[r2SCAN] ZnRhLa (space group No. 189): states at the Fermi level = 0.45 per eV per atom
[r2SCAN] Ca11C2N10 (space group No. 136): elastic constant (C11) = 111 GPa, elastic constant (C12) = 63.6 GPa, elastic constant (C13) = 44.1 GPa, elastic constant (C33) = 157 GPa, elastic constant (C44) = 22.7 GPa, elastic constant (C66) = 48.2 GPa